Task: estimate the hybrid DFT (HSE06) result for Na at the Nb position (Na_{Nb}) (site 1 of 3) in BaNb7O9 (No. 123) (1 of 14 replaced).
Answer: substitution energy 1.3 eV

Q: What does DFT-PBEsol give for Sb at the Si position (Sb_{Si}) (site 12 of 14) in GeSi7 (No. 160) (1 of 42 replaced)?
A: The substitution energy is 1.0 eV.

Task: estimate the PET-OMat-S (machine-learned potential) result for Fe at the Ti position (Fe_{Ti}) in dititanium carbide (Ti2C) (No. 141) (1 of 16 replaced).
Answer: substitution energy 1.4 eV

Q: What does hybrid DFT (HSE06) give for Sb at the As position (Sb_{As}) (8-fold site) in Nb4Rh5As5 (No. 82) (1 of 15 replaced) (remark: doubtful: it includes the strain energy of another functional's geometry)?
A: The substitution energy is 0.2 eV.

Q: What does vdW-DF2 give for Ru substituting for Ga in chalcopyrite AgGaSe2 (I-42d) (1 in 10) (remark: doubtful: it includes the strain energy of another functional's geometry)?
A: The substitution energy is 2.4 eV.

Q: What does DFT (r2SCAN) give for S at the O position (S_{O}) (next to 1 Ga and 2 Ta) in gallium tantalate (GaTaO4) (No. 65) (1 of 16 replaced)?
A: The substitution energy is 4.3 eV.

Task: estimate the MACE-MPA-0 (machine-learned potential) result for Pb at the Ag position (Pb_{Ag}) (site 2 of 2) in Ba2Ag2Se3 (No. 2) (1 of 8 replaced).
Answer: substitution energy 0.5 eV

Q: What does hybrid DFT (HSE06) give for Pb at the Bi position (Pb_{Bi}) in NiBiF5 (No. 15) (1 of 4 replaced) (remark: not the ground state; doubtful: the cell isn't fully relaxed)?
A: The substitution energy is 1.7 eV.

Q: What does PET-OMat-S (machine-learned potential) give for Sb at the vanadium position (Sb_{V}) (12-fold site) in V5Se4 (No. 87) (1 of 15 replaced)?
A: The substitution energy is 2.5 eV.

Q: What does DFT-PBEsol give for As substituting for P (site 3 of 3) in InAl4P3Sb2 (Cm) (1 in 9)?
A: The substitution energy is 0.2 eV.

Q: What does hybrid DFT (HSE06) give for C at the N position (C_{N}) (site 2 of 5) in CsSrN9 (No. 15) (1 of 36 replaced)?
A: The substitution energy is 2.5 eV.

Task: estimate the DFT-PBEsol result for As substituting for Te (next to 2 Cd and 2 Zn) in CdZn2SeTe2 (Cm) (1 in 12) (remark: doubtful).
Answer: substitution energy 1.1 eV

Task: estimate the r²SCAN+SOC result for Zn at the Mg position (Zn_{Mg}) in MgZrPtPd (No. 216) (1 of 8 replaced).
Answer: substitution energy 0.4 eV

Task: estimate the SevenNet-0 (machine-learned potential) result for Au at the Ni position (Au_{Ni}) (site 2 of 2) in Ni3GeS2Se2 (No. 5) (1 of 12 replaced).
Answer: substitution energy 0.7 eV

Task: estimate the r²SCAN+D3(BJ) result for Sn at the Al position (Sn_{Al}) in CaScAu4Al2 (No. 166) (1 of 8 replaced).
Answer: substitution energy 0.3 eV

Q: What does r²SCAN+D3(BJ) give for Au at the Ta position (Au_{Ta}) (14-fold site) in Ta2Se (No. 129) (1 of 16 replaced)?
A: The substitution energy is 1.3 eV.